Simulation summary

## low-density a-InGaZnO4 (ρ = 5.24 g/cm³), In atom (bonded to 5 O at 2.05 to 2.23 Å), defect-free, quenched sample 8
LAK on r2SCAN geometries results
remark: such values missed their lab check, which had only other elements; a learned potential made the glass
C_Q (e²qQ/h) of ¹¹⁵In: 240 MHz